Simulation summary

We ran r2SCAN+rVV10 on perovskite BaTiO3 with 4 K for Ba and 4 Nb for Ti in 8 formula units (one quasi-random cell, stress-free) (remark: not checked against measurements) and found that its energy measured from the phase-separated perovskites 0.5 BaTiO3 + 0.5 KNbO3 is 59.8 meV per formula unit.